DFT results

Crystal & Symmetry & System & Method & Remark & Result \\
\hline
SiH$_{4}$ on fluorinated β-Ga$_{2}$O$_{3}$(010) (2.9 terminal F and 8.7 bridging F per nm²) & - & coverage 0.73 per nm², intact & HSE06-D3//r2SCAN+rVV10 & not checked against measurements; the surface is metastable, as it has a lower form & adsorption energy (negative if bound) -0.62 eV \\
diffusion of the Cu self-interstitial along the metastable form of the Σ5 (310)[001] symmetric tilt grain boundary in θ-CuAl2 & - & - & r2SCAN & not checked against measurements; metastable, as the host can rebuild around the defect & migration barrier (along [001]) 0.16 eV \\
Nb$_{5}$Ge$_{3}$ & I4/mcm, No. 140 & r2SCAN structure & PBEsol & - & product ρλ of resistivity and mean free path (constant mean free path, along a) 20.0 ×10⁻¹⁶ Ω m²; product ρλ of resistivity and mean free path (constant mean free path, along c) 24.8 ×10⁻¹⁶ Ω m²; product ρλ of resistivity and mean free path (constant mean free path, from the conductivity's mean over directions) 21.4 ×10⁻¹⁶ Ω m² \\
4H-SiC & P63mc & Al on Si's site next to interstitial C, 4H polytype, charge 0, spin 1/2, on the quasi-cubic site of Si, about Cs symmetry, nucleus: Si with 4 C at 1.80 to 1.86 Å, 1.8 Å from the atom with the most spin, mean of 2 alike & HSE06 & - & net spin on the atom (in its Voronoi cell) 0.053 electrons; net s spin on the atom (in its PAW sphere) 0.010 electrons; net p spin on the atom (in its PAW sphere) 0.032 electrons; net d spin on the atom (in its PAW sphere) 0.005 electrons \\
amorphous In-Ga-Zn oxide (In:Ga:Zn = 4:2:3) & - & O atom (bonded to 4 In at 2.18 to 2.31 Å), defect-free, quenched sample 3 & r2SCAN & such values missed their lab check; a learned potential made the glass & quadrupole coupling C_Q of ¹⁷O -2.30 MHz; field-gradient asymmetry η 0.59 \\
non-crystalline SiO$_{2}$ carrying 4.1 OH per nm² of surface & - & C atom (in C4H12NSi; bonded to 3 H and Si; one of 2 alike) of the adsorbed product of the step O-H* + SiMe2(NMe2)2 → O-SiMe2(NMe2)* + HNMe2, coverage 0.69 per nm² & HSE06 ΔSCF on r2SCAN+rVV10 geometries & not checked against measurements; one small patch, and a learned potential made the glass; the surface is metastable, as it has a lower form; the product may have lower forms & core-level C 1s binding-energy shift (relative to C bonded to 3 H and Si in gaseous SiMe2(NMe2)2) 0.41 eV \\
m-HfO$_{2}$ & - & N$_{i}$–N$_{i}$ pair, charge -1, spin 1/2, about Ci symmetry, nucleus: N with 1 N at 1.16 Å and 3 Hf at 2.12 to 2.82 Å, part of the defect and with the most spin, mean of 2 alike & HSE06 & - & principal ¹⁴N hyperfine value (smallest in size) -15.4 MHz; principal ¹⁴N hyperfine value (middle in size) -15.7 MHz; principal ¹⁴N hyperfine value (largest in size) 44.2 MHz; core-polarization part of the isotropic ¹⁴N hyperfine coupling -18.9 MHz \\
CH$_{3}$N(CH$_{3}$)CH$_{2}$CH$_{2}$NCH$_{3}$ adsorbed on the Ni/Si-terminated NiSi(111) surface & - & - & RPBE//rev-vdW-DF2 & the same calculation in rev-vdW-DF2 missed its lab check & formation energy (against CH4(g), NH3(g) and H2(g)) 5.72 eV \\
non-crystalline Si$_{3}$N$_{4}$ with 4.3 surface NH$_{2}$ and 4.3 surface NH per square nanometer & - & tetraisopropoxohafnium adsorbed on a full inhibitor layer of acetylacetone (enol) (bound by Hacac + NH2* → C5H7O2* + NH3; 3.4 per nm²), less one molecule per cell,, 1.16 nm² cell & HSE06-D3(BJ)//r2SCAN+rVV10 & not checked against measurements; crowded by its periodic images; one patch of a glass that a learned potential made; the slab has a lower form & molecular adsorption energy (negative if bound) -1.23 eV \\
amorphous oxide of In and Ga in the atomic ratio 1:5 & - & O atom (bonded to 1 In and 2 Ga; 3.15 Å from the defect) at interstitial H (charge +1; as a hydroxyl; nearest metals In at 2.4 Å, Ga at 2.5 Å, In at 2.6 Å, Ga at 3.0 Å and Ga at 3.4 Å) & LAK on r2SCAN geometries & such values missed their lab check; a learned potential made the glass & quadrupole coupling C_Q of ¹⁷O -3.80 MHz \\
bare TiSi$_{2}$ (001) substrate (C54 phase) & - & C atom (in C3H9Si; bonded to 3 H and Si; one of 2 alike) of reacted SiHMe3 (split into C3H9Si (on Si and Ti) and H (on Si and Ti)), coverage 0.64 per nm² & PBEsol ΔSCF on r2SCAN+rVV10 geometries & its lab check passed, but had no case like this; the thin slab distorts; the surface is metastable, as it has a lower form; other products may be lower & core-level C 1s binding energy (from the Fermi level, calibrated to one measured line) 284.44 eV \\
clean tungsten (110) surface & - & reaction HfCp(OMe)3 → Hf(C5H5)(OMe)2* + OMe* (HfCp(OMe)3 = (cyclopentadienyl)trimethoxohafnium) at a full inhibitor layer of (dimethylamino)trimethylsilane (bound by SiMe3(NMe2) → SiC5H14N* + ½ H2; 2.0 per nm²), 1.48 nm² cell & rev-vdW-DF2//r2SCAN+rVV10 & not checked against measurements; from a constrained structure, not a true saddle; its electronic state is in doubt; the inhibitors move aside, over an unknown barrier & transition-state energy (relative to the separated reactants) 1.47 eV; activation barrier (from the adsorbed state) 2.06 eV; shift of the transition-state energy by the inhibitor (inhibited less uninhibited surface, each at its best site) 4.24 eV \\